a Si dangling bond (backed by three Si) near the interface of Al2O3 on Si(001), 0.9 Å into the Si from interface 1, the upper (001) face of Si against Al2O3, total charge +1, reaction: Si-H + H on an anion → bare Si + H2
functional: r2SCAN meta-GGA
remark: one path at one site in one model; the end is hardly a minimum; the same calculation in HSE06 missed its lab check
barrier height for the reverse reaction: 0.01 eV
energy of reaction (final minus initial state): 1.80 eV

bare α-quartz SiO2(0001), closed by siloxane bridges, recoil ejection of Si from the surface, Si atom 0.63 Å below the topmost atom, with 4 Si-O bonds to the surface, recoil along the outward surface normal, 1.44 nm² cell, 0 K
functional: PBEsol on r2SCAN geometries
remark: not checked against measurements
energy required to fully detach neutral Si without re-optimisation of any atomic positions: 21.22 eV

Si-terminated fluorite CoSi2(111) under a monolayer of hexagonal BN, cut leaving the top layer 0.77 Å over a (Co) layer, lateral cell area 147 Å²
functional: r2SCAN + Boltzmann transport
remark: this method missed its lab check on pure metals
surface diffuseness 1 − p (0 = fully specular): 0.314
(ρ − ρ_bulk)·d per surface of a thick film: 5.92 μΩ cm nm

Mo(110) clean surface, reaction Cl* + SiH3* → SiH3Cl (ligand's removal by a reducing agent's fragment; following SiH3Cl → SiH3* + Cl*; the grafted Si is bonded to three Mo of the surface), surface supercell of 1.12 nm²
functional: r2SCAN+rVV10
ZPE correction to the reaction energy, with separated products as the final state: 0.06 eV

F-43m InAs host with tin incorporated at 3.12% of the indium lattice positions (5.6×10²⁰ cm⁻³), neutral dopant repeated periodically, cell clamped at the dopant-free r2SCAN+rVV10 lattice, SO coupling ignored
functional: r2SCAN meta-GGA
remark: the same calculation in HSE06 missed its lab check; the Fermi level is uncertain; the sampled k-points may miss some valleys
Fermi level position above the VBM: 1.377 eV
absorption-edge blueshift: 1.361 eV

gaseous ZnMe(dmae), name: (2-dimethylaminoethoxo)(methyl)zinc
functional: ωB97M-V//ωB97X-D3(BJ)
O 2p contribution to the hole orbital after ionisation without geometry relaxation: 75 %
H 1s contribution to the hole orbital after ionisation without geometry relaxation: 14 %
C 2p contribution to the hole orbital after ionisation without geometry relaxation: 4 %
RMS radius of the orbital vacated by vertical ionization: 1.4 Å

COS on hydroxylated monoclinic ZrO₂(1̄11) with 4.5 bridging OH per nm², not dissociated, surface concentration 0.75E14 cm-2
functional: r2SCAN+rVV10
remark: not checked against measurements; a bond of the surface opens
energy of adsorption, negative when adsorption is favorable: -1.16 eV

monoclinic WO₃ (P2₁/c), silicon at an interstitial site
functional: DD-RSH-CAM + a hydrogenic model with r2SCAN's band mass
remark: a lower state may be missing; this method missed its lab check
(4+/3+) defect level above the top of the valence band: 3.69 eV
(4+/3+) defect level below the bottom of the conduction band: 0.20 eV
(3+/2+) defect level above the top of the valence band: 3.78 eV
(3+/2+) defect level below the bottom of the conduction band: 0.11 eV
(2+/+) defect level above the top of the valence band: 3.84 eV
(2+/+) defect level below the bottom of the conduction band: 0.05 eV

gaseous MoO2Cl, name: chlorodioxomolybdenum
functional: r2SCAN-D4//ωB97X-D3(BJ)
remark: not checked against measurements; a ground state's spin is unsure
EA_ad: 2.33 eV
vertical detachment energy (VDE) of the anion: 2.65 eV

hexagonal BN, substitutional phosphorus on the nitrogen site
functional: r2SCAN+rVV10
N_unpaired (q = +1): 1
N_unpaired (q = 0): 0.0
N_unpaired (q = -1): 1
N_unpaired (q = -2): 0.0
μ_P in the PAW sphere at defect charge state q = -1: -0.02 μB

gaseous CHFI2, name: fluorodiiodomethane
functional: PBE0-D3(BJ)//ωB97X-D3(BJ)
ionization energy without geometry relaxation: 9.25 eV

a-InGaZnO₄ (low density, 5.24 g/cc), O atom (bonded to 1 In and 2 Ga; 3.80 Å from the defect) at interstitial H (charge -1; as a hydroxyl; nearest metals Ga at 2.5 Å, Ga at 2.7 Å, In at 2.7 Å, Ga at 3.3 Å and Zn at 3.3 Å)
functional: r2SCAN meta-GGA
remark: not checked against measurements; a learned potential made the glass; metals trap two of the electrons, and in HSE06 such forms are almost never as stable as charge +1; includes a lasting rearrangement of the glass; without the cell's charged background, about 0.2 eV higher per unit of positive charge; with the core hole its sign may differ
initial-state O 1s core-level binding energy shift relative to the O average in the defect-free film: -0.14 eV
initial-state oxygen 1s core-electron binding energy minus that of the same atom without the defect: -0.31 eV